Relaxed structures from a DFT study of interstitial O near the interface of amorphous HfO2 on amorphous InGa3Zn2O8

They can include metastable forms and reference structures, such as a clean host or a free molecule. Learned potentials proposed many of the starting structures, and made any amorphous part.

A periodic cell (Ga30Hf40In10O161Zn20), relaxed in HSE06:
261
Lattice="11 0 0 0 11 0 0 0 25.96" pbc="T T T"
O 6.25 8.409 0.003
Ga 0.84 4.865 0.116
O 0.612 1.327 0.374
Ga 1.791 9.356 0.532
O 4.504 5.764 0.676
O 4.309 10.982 0.654
O 0.488 8.077 0.821
O 10.246 5.846 0.909
O 3.433 8.462 0.877
Zn 4.767 1.882 0.98
In 9.746 2.43 1.087
O 7.694 9.971 1.285
O 1.803 5.519 1.597
Zn 7.289 0.849 1.7
O 7.174 5.84 1.673
Zn 7.055 7.967 1.763
In 9.762 9.795 1.811
O 1.015 10.349 1.925
Zn 5.704 4.56 1.982
Ga 1.38 1.256 2.123
O 6.225 2.615 2.131
Ga 4.514 9.767 2.079
O 3.128 2.006 2.151
Ga 0.49 6.757 2.233
O 8.986 7.773 2.33
O 0.569 2.995 2.37
In 3.461 6.794 2.358
O 9.335 0.845 2.467
Ga 8.876 5.624 2.508
O 8.935 3.729 2.564
Zn 2.534 3.835 2.553
O 5.226 8.07 2.853
O 5.758 0.052 2.994
O 1.71 7.817 3.122
O 4.184 4.901 3.205
O 3.318 10.141 3.43
O 10.573 5.783 3.519
Zn 7.546 2.909 3.605
Zn 3.994 0.984 3.674
Ga 1.491 9.623 3.697
Ga 0.089 4.036 3.848
O 10.284 9.6 3.956
O 1.15 0.71 4.059
O 8.165 6.038 4.281
In 10.063 0.746 4.492
O 1.844 4.275 4.472
In 9.02 7.941 4.483
Ga 6.723 10.653 4.484
Ga 5.463 7.85 4.721
O 7.09 8.888 4.675
O 3.511 6.912 4.831
Ga 3.416 5.062 4.898
O 8.016 0.937 4.968
O 10.258 2.908 5.035
O 6.609 3.591 5.085
O 3.648 1.867 5.287
Ga 7.248 5.203 5.598
O 1.622 9.296 5.561
O 5.947 6.457 5.779
O 5.859 0.235 6.001
In 1.886 1.088 6.022
Zn 5.133 2.722 6.085
Ga 2.786 8.029 6.099
O 4.573 8.681 6.329
O 9.791 7.793 6.41
O 10.758 0.244 6.528
O 4.22 4.512 6.474
Zn 0.016 9.259 6.662
Ga 7.477 1.064 6.806
Ga 10.495 3.257 6.813
Ga 4.738 10.35 7.133
O 10.821 5.012 7.236
O 8.135 5.133 7.257
O 1.051 2.444 7.375
O 3.008 10.925 7.42
Ga 9.517 6.371 7.521
Zn 5.511 7.16 7.489
O 6.341 2.313 7.573
O 9.109 2.259 7.593
O 3.291 4.55 7.562
O 2.103 7.381 7.675
Zn 1.542 5.484 7.841
O 8.296 10.707 7.821
Ga 9.932 0.548 8.226
O 7.176 7.654 8.34
O 0.38 9.789 8.64
O 5.746 10.433 8.637
In 7.697 3.579 8.68
Ga 7.386 9.394 8.903
Ga 2.192 10.265 8.944
Zn 1.845 2.518 9.059
O 4.525 6.58 9.061
Zn 5.503 1.434 9.244
O 10.148 6.873 9.198
O 3.853 2.705 9.312
Ga 4.167 4.59 9.38
Ga 2.791 7.342 9.491
O 3.463 9.118 9.606
O 2.333 5.46 9.737
O 6.092 4.591 9.767
Ga 10.673 8.617 9.946
O 1.989 0.679 10.047
O 9.933 0.975 10.048
O 7.209 2.005 10.068
O 8.946 9.31 10.138
In 6.395 6.706 10.199
O 8.895 4.145 10.412
O 1.284 7.877 10.61
O 6.438 8.911 10.595
Ga 9.571 5.859 10.661
O 1.205 3.082 10.796
Ga 4.82 9.842 10.771
O 4.91 0.649 10.933
Ga 8.334 0.932 11.032
Zn 0.484 0.415 11.18
O 8.201 6.865 11.246
In 3.362 1.943 11.276
Zn 7.188 3.495 11.504
O 3.673 4.116 11.512
Ga 1.833 4.766 11.482
O 10.956 5.271 11.714
Ga 8.001 8.815 11.732
O 5.196 6.691 11.91
O 0.068 9.621 11.929
In 10.257 3.144 11.995
O 7.805 10.695 12.27
O 4.389 9.272 12.439
O 8.348 2.142 12.486
Ga 1.1 8.074 12.512
Ga 4.79 5.094 12.554
O 0.008 1.342 12.845
O 2.101 6.368 12.83
O 2.85 0.978 13.009
O 6.237 4.083 13.009
Zn 5.708 8.077 13.226
O 1.433 3.795 13.3
O 10.573 7.388 13.411
O 7.603 8.28 13.422
Zn 10.365 10.448 13.508
Zn 3.427 10.218 13.687
O 9.813 4.127 13.857
Hf 0.263 5.534 13.877
Hf 7.43 0.825 14.109
Hf 1.57 2.014 14.104
O 2.057 8.623 14.117
O 4.289 5.244 14.368
Zn 8.916 7.454 14.552
O 5.736 2.03 14.739
Hf 3.168 6.941 14.713
O 8.92 10.698 14.785
O 4.912 7.94 15
Hf 5.733 4.018 15.057
O 0.525 10.806 15.097
O 6.12 10.622 15.269
O 8.483 2.146 15.35
O 1.664 5.68 15.376
O 3.044 2.46 15.52
O 7.334 5.052 15.597
O 10.077 5.951 15.618
O 3.292 10.578 15.574
O 0.423 2.219 15.762
Hf 9.145 4.093 15.821
Hf 9.959 0.865 16.125
Hf 4.604 0.983 16.125
O 7.947 7.872 16.188
Hf 1.553 9.459 16.174
Hf 6.168 8.866 16.433
O 2.692 7.671 16.616
O 10.983 8.107 16.724
O 5.415 3.973 17.048
O 10.962 4.125 17.075
Hf 0.684 6.207 17.085
Hf 1.838 2.994 17.166
O 10.119 10.39 17.514
O 5.953 1.219 17.615
O 5.487 7.198 17.572
O 8.449 4.287 17.734
Hf 6.853 5.632 17.808
Hf 9.132 8.502 17.753
O 9.533 1.846 17.894
O 3.503 1.877 17.898
O 4.945 9.723 17.922
O 7.492 9.708 17.899
O 2.156 10.067 17.926
O 2.18 4.835 18.017
Hf 3.683 8.09 18.434
O 1.059 1.764 18.559
O 8.244 6.853 18.701
Hf 5.282 2.847 18.8
Hf 10.059 3.658 18.913
O 10.759 5.771 18.922
O 1.659 7.518 19
Hf 6.408 10.944 19.208
Hf 10.078 0.426 19.259
Hf 2.681 0.495 19.315
O 6.096 4.763 19.433
O 10.135 8.443 19.554
O 3.832 6.45 19.664
O 6.915 2.103 19.8
Hf 1.782 5.629 19.919
O 4.635 0.94 19.988
O 3.274 9.423 20.096
O 8.36 10.816 20.114
O 0.78 10.798 20.192
O 0.742 3.897 20.32
O 8.873 4.532 20.292
O 4.193 3.45 20.427
Hf 9.462 6.515 20.448
O 9.881 2.085 20.455
Hf 0.966 8.78 20.506
O 6.141 9.757 20.915
O 2.38 1.598 21.128
Hf 4.734 5.335 21.17
Hf 7.582 3.286 21.272
O 0.406 6.801 21.274
O 8.062 7.705 21.325
Hf 0.578 2.278 21.512
O 2.657 5.605 21.743
Hf 8.094 9.646 21.797
Hf 4.38 9.066 21.854
O 10.26 9.482 21.931
Hf 4.218 2.016 21.986
O 6.626 4.929 21.98
O 5.281 7.196 21.998
O 2.278 8.454 22.137
O 6.223 2.166 22.51
O 9.12 5.738 22.504
O 4.25 10.98 22.525
O 8.691 2.8 22.904
O 4.233 3.974 22.887
Hf 7.22 6.704 22.935
O 0.489 3.454 23.115
Hf 1.626 6.787 23.056
O 0.43 0.933 23.224
O 7.122 8.752 23.448
O 8.663 10.754 23.49
Hf 10.653 10.159 23.732
Hf 9.677 4.337 23.81
O 3.172 1.719 24.022
O 0.339 8.225 23.972
O 4.246 8.939 23.997
Hf 7.096 2.236 24.403
O 5.777 5.979 24.434
O 3.083 6.36 24.394
O 0.281 5.798 24.47
Hf 3.934 10.874 24.552
O 6.087 0.338 24.697
Hf 1.271 2.163 24.662
O 8.407 6.748 24.739
Hf 4.123 4.493 24.761
O 8.025 3.993 24.98
O 1.933 10.324 24.962
Hf 7.484 9.944 25.12
Hf 4.624 7.466 25.31
O 5.417 3.036 25.413
Hf 10.174 7.369 25.371
O 10.662 3.491 25.505
O 2.315 3.822 25.455
O 9.597 9.433 25.497
Zn 7.223 5.54 25.76
O 8.211 1.363 25.895

A periodic cell (Ga30Hf40In10O161Zn20, charge -1, net moment 1 μB), relaxed in HSE06:
261
Lattice="11 0 0 0 11 0 0 0 25.96" pbc="T T T"
O 6.226 8.443 0.011
Ga 0.837 4.871 0.155
O 0.61 1.36 0.404
O 4.245 0.009 0.649
Ga 1.773 9.402 0.568
O 4.473 5.765 0.719
O 0.438 8.149 0.849
O 10.258 5.888 0.903
O 3.4 8.486 0.902
Zn 4.739 1.902 0.996
In 9.75 2.456 1.11
O 7.734 9.988 1.266
O 1.806 5.558 1.618
Zn 7.287 0.875 1.685
O 7.153 5.898 1.685
Zn 7.041 8.012 1.777
In 9.773 9.841 1.849
Zn 5.664 4.622 2.018
O 1.013 10.407 1.954
O 6.21 2.669 2.083
Ga 4.458 9.802 2.087
Ga 1.385 1.32 2.173
O 3.133 2.047 2.175
Ga 0.51 6.819 2.244
O 0.561 3.063 2.369
O 8.968 7.812 2.355
O 9.264 0.919 2.534
O 8.915 3.821 2.48
Ga 8.879 5.712 2.514
In 3.438 6.773 2.481
Zn 2.599 3.867 2.661
O 5.178 8.094 2.842
O 5.77 0.076 2.902
O 1.717 7.896 3.129
O 4.225 4.898 3.334
Zn 7.515 3.068 3.499
O 10.577 5.855 3.51
O 3.316 10.212 3.474
Zn 4.015 1.033 3.759
Ga 0.112 4.116 3.849
Ga 1.468 9.706 3.752
O 10.29 9.664 3.959
O 1.143 0.807 4.08
O 8.185 6.078 4.297
Ga 6.698 10.653 4.412
O 1.856 4.376 4.461
In 9.01 8.007 4.51
In 10.035 0.839 4.569
Ga 5.414 7.844 4.694
O 7.029 8.883 4.652
O 3.483 6.844 4.84
O 10.162 3.048 5.01
O 6.641 3.592 5.047
Ga 3.46 4.969 5.143
O 8.036 0.67 5.192
O 3.623 2.161 5.209
Ga 7.245 5.206 5.575
O 1.57 9.271 5.581
O 5.934 6.458 5.737
O 5.606 0.303 5.752
In 1.879 1.403 6.06
Zn 5.167 2.833 6.119
Ga 2.713 7.972 6.056
O 4.525 8.647 6.293
O 10.872 0.468 6.521
O 9.63 8.042 6.476
Ga 10.508 3.59 6.739
Zn 10.967 9.443 6.702
O 4.174 4.51 6.794
Ga 7.229 0.66 6.937
Ga 4.661 10.341 6.996
O 1.269 3.149 7.06
O 10.571 5.378 7.084
O 7.99 5.181 7.275
O 3.053 0.087 7.356
Zn 5.674 7.29 7.411
O 6.434 2.234 7.533
Ga 9.155 6.645 7.591
O 2.119 7.329 7.647
O 9.431 2.597 7.854
O 8.57 10.841 7.986
O 6.122 10.436 8.121
Zn 0.96 5.876 8.214
Ga 10.11 0.904 8.336
O 7.442 7.63 8.255
O 0.489 9.566 8.623
O 0.996 1.099 8.689
In 7.753 3.573 8.672
Ga 4.256 4.688 8.708
Ga 2.137 10.434 8.843
Zn 1.761 2.918 8.883
O 4.569 6.657 8.88
Ga 7.61 9.402 8.853
Zn 5.441 1.686 9.14
O 3.771 2.893 9.115
O 10.214 6.835 9.242
Ga 2.873 7.43 9.377
O 3.552 9.209 9.368
O 6.053 4.637 9.483
O 2.371 5.442 9.557
Ga 10.774 8.601 10.008
O 7.111 2.115 10.149
In 6.355 6.644 10.136
O 9.006 9.259 10.188
O 9.826 1.081 10.281
O 6.417 8.918 10.392
O 2.089 0.33 10.456
O 8.866 4.139 10.534
O 4.8 0.649 10.578
O 1.434 7.833 10.618
Ga 9.559 5.846 10.717
Ga 4.779 9.842 10.68
O 1.24 3.086 10.752
Ga 8.18 0.95 11.076
In 3.284 1.984 11.139
Zn 0.374 0.355 11.207
O 8.134 6.84 11.181
Ga 1.891 4.797 11.378
Zn 7.273 3.515 11.631
O 3.593 4.027 11.642
O 0.014 5.26 11.673
Ga 7.931 8.807 11.672
O 5.154 6.671 11.843
O 0.051 9.511 11.912
In 10.306 3.046 11.977
O 7.594 10.669 12.238
O 4.455 9.328 12.375
Ga 4.754 5.067 12.513
Ga 1.159 8.014 12.503
O 8.317 2.076 12.588
O 2.129 6.32 12.823
O 0.092 1.287 12.928
O 3.05 1.073 13.007
O 6.215 4.106 13.033
Zn 5.69 8.048 13.183
O 1.385 3.75 13.326
O 10.599 7.343 13.394
O 7.594 8.238 13.359
Zn 10.389 10.352 13.51
Zn 3.45 10.243 13.634
O 9.773 4.11 13.802
Hf 0.271 5.473 13.848
Hf 7.432 0.802 14.113
Hf 1.706 2.011 14.095
O 2.116 8.61 14.073
O 4.278 5.252 14.347
Zn 8.938 7.464 14.508
Hf 3.175 6.919 14.707
O 8.914 10.661 14.749
O 5.782 2.008 14.767
O 4.924 7.928 14.963
Hf 5.643 3.984 15.079
O 0.449 10.618 15.117
O 6.097 10.586 15.282
O 8.544 2.107 15.365
O 1.659 5.671 15.357
O 3.171 2.55 15.528
O 3.239 10.628 15.526
O 7.268 5.008 15.605
O 10.063 5.911 15.59
O 0.596 2.029 15.802
Hf 9.086 4.082 15.778
Hf 9.995 0.809 16.108
Hf 4.625 0.949 16.13
O 7.976 7.878 16.142
Hf 1.585 9.406 16.18
Hf 6.174 8.827 16.424
O 2.733 7.65 16.613
O 10.996 8.055 16.742
O 10.949 4.042 17.006
O 5.399 3.954 17.089
Hf 0.645 6.135 17.054
Hf 1.874 2.951 17.174
O 10.078 10.352 17.525
O 5.969 1.19 17.626
O 5.499 7.16 17.562
O 8.45 4.25 17.715
Hf 9.134 8.462 17.748
Hf 6.837 5.574 17.824
O 3.511 1.817 17.893
O 9.571 1.803 17.887
O 7.472 9.645 17.914
O 4.93 9.695 17.892
O 2.154 10.055 17.922
O 2.153 4.809 18.003
Hf 3.691 8.057 18.444
O 1.084 1.766 18.608
O 8.236 6.812 18.686
Hf 5.283 2.802 18.828
Hf 10.069 3.618 18.889
O 10.751 5.729 18.897
O 1.674 7.503 19.017
Hf 6.41 10.908 19.21
Hf 10.08 0.397 19.264
Hf 2.682 0.467 19.331
O 6.119 4.706 19.468
O 3.841 6.396 19.647
O 10.129 8.399 19.555
O 6.921 2.069 19.814
Hf 1.778 5.61 19.913
O 4.636 0.919 19.992
O 3.295 9.398 20.097
O 8.358 10.785 20.105
O 0.783 10.757 20.188
O 0.736 3.887 20.323
O 8.881 4.498 20.279
O 4.179 3.426 20.438
Hf 9.45 6.484 20.446
O 9.886 2.058 20.452
Hf 0.956 8.747 20.513
O 6.136 9.734 20.916
O 2.374 1.569 21.146
Hf 4.723 5.312 21.189
Hf 7.573 3.282 21.273
O 0.397 6.769 21.27
O 8.052 7.678 21.325
Hf 0.575 2.272 21.517
O 2.652 5.596 21.739
Hf 8.091 9.624 21.796
Hf 4.376 9.05 21.874
O 10.253 9.46 21.929
Hf 4.205 2.004 22.012
O 6.616 4.919 22.002
O 5.269 7.179 21.998
O 2.275 8.434 22.133
O 6.212 2.163 22.513
O 9.108 5.727 22.501
O 4.252 10.968 22.535
O 8.685 2.802 22.902
O 4.22 3.974 22.9
Hf 7.207 6.696 22.952
O 0.485 3.456 23.114
Hf 1.621 6.77 23.067
O 0.41 0.94 23.235
O 7.105 8.747 23.441
O 8.651 10.751 23.468
Hf 10.65 10.154 23.729
Hf 9.674 4.337 23.815
O 3.154 1.713 24.016
O 0.353 8.223 23.97
O 4.227 8.929 24.017
Hf 7.084 2.244 24.412
O 3.08 6.367 24.401
O 0.279 5.8 24.476
O 5.763 5.996 24.469
Hf 3.911 10.867 24.565
O 6.08 0.339 24.715
Hf 1.258 2.17 24.679
O 8.404 6.765 24.743
Hf 4.119 4.504 24.778
O 8.004 4.016 24.962
O 1.9 10.338 24.967
Hf 7.484 9.945 25.113
O 5.399 3.032 25.395
Hf 10.176 7.383 25.373
Hf 4.591 7.476 25.374
O 10.654 3.508 25.51
O 2.305 3.833 25.454
O 9.593 9.443 25.462
Zn 7.227 5.552 25.784
O 8.22 1.387 25.891

A periodic cell (Ga30Hf40In10O161Zn20, charge -2), relaxed in HSE06:
261
Lattice="11 0 0 0 11 0 0 0 25.96" pbc="T T T"
O 6.203 8.458 0.009
Ga 0.842 4.875 0.153
O 0.633 1.392 0.446
Ga 1.766 9.427 0.581
O 4.186 0.03 0.655
O 4.458 5.762 0.72
O 10.277 5.909 0.886
O 0.362 8.22 0.88
O 3.377 8.488 0.9
Zn 4.738 1.869 1.127
In 9.754 2.489 1.149
O 7.844 9.936 1.187
O 1.8 5.586 1.613
Zn 7.341 0.821 1.651
O 7.141 5.91 1.691
Zn 7.034 8.034 1.776
In 9.818 9.798 1.863
Zn 5.644 4.633 2.004
O 1.017 10.427 1.971
O 6.212 2.706 2.083
Ga 4.47 9.839 2.1
Ga 1.382 1.336 2.225
Ga 0.486 6.829 2.248
O 3.132 2.049 2.292
O 0.553 3.088 2.408
O 8.933 7.793 2.415
O 9.259 0.921 2.542
O 8.893 3.841 2.523
In 3.42 6.792 2.506
Ga 8.839 5.737 2.576
Zn 2.578 3.888 2.695
O 5.174 8.097 2.833
O 5.886 10.998 2.759
O 1.687 7.916 3.13
O 4.219 4.896 3.339
Zn 7.454 3.104 3.517
O 10.548 5.868 3.51
O 3.314 10.207 3.485
Ga 1.446 9.732 3.779
Ga 0.101 4.147 3.886
Zn 3.767 1.016 4.027
O 10.273 9.667 3.961
O 1.148 0.809 4.112
O 8.161 6.088 4.355
Ga 6.606 10.701 4.407
In 10.008 0.843 4.549
O 1.828 4.512 4.463
In 8.953 8.046 4.559
Ga 5.402 7.854 4.693
O 6.982 8.935 4.683
O 3.502 6.862 4.808
O 10.179 3.057 5.049
O 6.585 3.61 5.08
Ga 3.477 4.969 5.149
O 7.961 0.669 5.233
O 3.398 2.319 5.362
O 5.28 0.409 5.455
Ga 7.207 5.218 5.63
O 1.555 9.279 5.598
O 5.921 6.49 5.771
Ga 2.717 7.988 6.028
Zn 5.098 2.814 6.145
In 1.74 1.474 6.318
O 4.503 8.678 6.266
O 10.765 0.466 6.459
O 9.565 8.134 6.52
Zn 10.967 9.466 6.736
Ga 10.384 3.692 6.767
O 4.159 4.557 6.828
Ga 4.654 10.414 6.864
Ga 7.393 0.719 7.009
O 10.533 5.491 7.002
O 1.211 3.488 7.197
O 8.004 5.176 7.306
O 3.094 0.117 7.398
Zn 5.628 7.359 7.428
O 6.424 2.215 7.517
Ga 9.177 6.686 7.626
O 2.134 7.218 7.564
Zn 1.29 5.498 7.75
O 9.389 2.599 7.85
O 6.233 10.402 7.823
O 8.626 10.914 8.132
O 7.418 7.63 8.265
Ga 10.204 0.948 8.364
O 1.052 1.169 8.474
In 7.733 3.6 8.708
O 0.497 9.626 8.65
Ga 4.234 4.699 8.758
Ga 7.615 9.405 8.84
O 4.56 6.676 8.895
Ga 2.138 10.556 8.919
Zn 1.744 2.898 8.97
Zn 5.45 1.714 9.136
O 3.777 2.871 9.119
O 10.124 6.891 9.278
Ga 2.802 7.407 9.325
O 3.522 9.174 9.32
O 6.03 4.632 9.52
O 2.415 5.388 9.522
Ga 10.76 8.597 9.984
O 7.157 2.102 10.143
In 6.349 6.664 10.124
O 8.992 9.295 10.2
O 9.938 1.142 10.335
O 6.392 8.962 10.348
O 4.895 0.617 10.545
O 8.855 4.158 10.546
O 2.255 0.179 10.639
O 1.407 7.798 10.598
Ga 9.554 5.868 10.725
Ga 4.691 9.818 10.653
O 1.251 3.047 10.821
Ga 8.248 0.933 11.048
In 3.339 1.916 11.144
Zn 0.499 0.352 11.227
O 8.107 6.846 11.216
Ga 1.905 4.791 11.359
O 3.599 3.999 11.639
Zn 7.307 3.499 11.662
O 0.019 5.242 11.666
Ga 7.907 8.82 11.657
O 5.173 6.648 11.854
O 0.052 9.502 11.908
In 10.335 3.012 11.972
O 7.617 10.684 12.227
O 4.443 9.309 12.366
Ga 4.773 5.034 12.497
Ga 1.158 8.013 12.479
O 8.365 2.057 12.582
O 2.128 6.32 12.805
O 0.171 1.27 12.976
O 3.188 1.135 13.081
O 6.203 4.046 13.054
Zn 5.683 8.038 13.171
O 1.411 3.77 13.361
O 10.595 7.335 13.387
O 7.577 8.278 13.361
Zn 10.409 10.359 13.495
Zn 3.445 10.251 13.61
O 9.777 4.097 13.792
Hf 0.269 5.466 13.834
Hf 7.457 0.79 14.095
Hf 1.778 2.039 14.1
O 2.121 8.604 14.063
O 4.27 5.24 14.327
Zn 8.946 7.502 14.472
Hf 3.177 6.91 14.681
O 8.922 10.649 14.744
O 5.818 1.978 14.792
O 4.932 7.909 14.958
Hf 5.58 3.94 15.097
O 0.415 10.536 15.143
O 1.66 5.682 15.344
O 6.109 10.56 15.278
O 8.587 2.091 15.356
O 3.223 10.635 15.515
O 3.253 2.598 15.552
O 7.229 4.965 15.613
O 10.062 5.888 15.59
O 0.688 1.95 15.819
Hf 9.063 4.076 15.756
Hf 10.024 0.786 16.101
Hf 4.653 0.905 16.134
O 7.996 7.861 16.123
Hf 1.606 9.377 16.175
Hf 6.187 8.799 16.404
O 2.762 7.636 16.605
O 0.009 8.024 16.755
O 10.957 3.997 16.985
Hf 0.635 6.097 17.037
O 5.393 3.941 17.119
Hf 1.903 2.92 17.187
O 10.062 10.331 17.53
O 5.994 1.175 17.63
O 5.516 7.144 17.566
O 8.459 4.228 17.711
Hf 9.142 8.434 17.741
Hf 6.835 5.54 17.824
O 3.526 1.774 17.897
O 9.595 1.78 17.885
O 7.47 9.604 17.916
O 4.93 9.692 17.853
O 2.16 10.025 17.929
O 2.155 4.787 17.995
Hf 3.706 8.041 18.435
O 1.101 1.741 18.628
O 8.244 6.782 18.679
Hf 5.294 2.773 18.84
Hf 10.079 3.594 18.878
O 10.759 5.699 18.89
O 1.692 7.483 19.018
Hf 6.425 10.882 19.201
Hf 2.698 0.434 19.338
Hf 10.101 0.379 19.261
O 6.136 4.675 19.483
O 10.135 8.364 19.549
O 3.854 6.366 19.634
O 6.936 2.044 19.825
Hf 1.79 5.589 19.902
O 4.652 0.897 19.994
O 3.33 9.382 20.091
O 8.373 10.76 20.09
O 0.796 10.726 20.193
O 0.748 3.868 20.321
O 8.894 4.472 20.281
O 4.183 3.402 20.442
Hf 9.456 6.457 20.442
O 9.901 2.036 20.453
Hf 0.96 8.716 20.503
O 6.144 9.708 20.898
O 2.385 1.539 21.154
Hf 4.73 5.292 21.187
Hf 7.58 3.263 21.282
O 0.404 6.74 21.263
O 8.053 7.644 21.318
Hf 0.59 2.257 21.519
O 2.664 5.571 21.727
Hf 8.097 9.597 21.773
Hf 4.389 9.035 21.881
O 10.262 9.412 21.912
Hf 4.212 1.99 22.024
O 6.621 4.901 22.008
O 5.267 7.157 21.995
O 2.293 8.408 22.11
O 6.216 2.155 22.529
O 9.113 5.713 22.511
O 4.279 10.956 22.543
O 8.695 2.783 22.904
O 4.228 3.962 22.909
Hf 7.205 6.674 22.956
O 0.501 3.441 23.118
Hf 1.638 6.746 23.058
O 0.404 0.936 23.24
O 7.076 8.731 23.407
O 8.647 10.734 23.42
Hf 10.667 10.13 23.699
Hf 9.685 4.311 23.809
O 3.155 1.701 24.008
O 0.414 8.212 23.97
O 4.208 8.921 24.024
Hf 7.069 2.248 24.441
O 3.087 6.35 24.397
O 0.285 5.786 24.456
O 5.767 5.996 24.482
Hf 3.917 10.864 24.577
O 6.098 0.324 24.743
Hf 1.263 2.151 24.696
O 8.4 6.803 24.744
Hf 4.13 4.487 24.793
O 7.998 4.037 24.942
O 1.887 10.357 24.97
Hf 7.502 9.903 25.069
Hf 10.194 7.377 25.346
O 5.392 3.015 25.416
Hf 4.576 7.47 25.39
O 9.603 9.418 25.358
O 10.653 3.509 25.519
O 2.307 3.823 25.462
Zn 7.248 5.569 25.794
O 8.24 1.435 25.91
